formula & symmetry & case & theory & result \\
\hline
CoP2O6 & P-31m & on the lattice of CoAs2O6 & r²SCAN & Voigt–Reuss–Hill shear modulus 72.47 GPa; Young's modulus (Voigt–Reuss–Hill average) 175.9 GPa; elastic modulus C11 298.9 GPa; elastic modulus C12 91.70 GPa; elastic modulus C13 10.77 GPa; elastic modulus C33 165.4 GPa \\
Co2P & I4/mmm & - & SevenNet-l3i5 (machine-learned potential) & Voigt–Reuss–Hill shear modulus 68.07 GPa; Young's modulus (Voigt–Reuss–Hill average) 183.0 GPa; maximum phonon frequency at Γ (simulation cell) 401.4 cm^-1; ν (Hill average) 0.344; longitudinal sound speed in the polycrystalline material 6.344 km s⁻¹; speed of sound (shear waves, polycrystal) 3.095 km s⁻¹ \\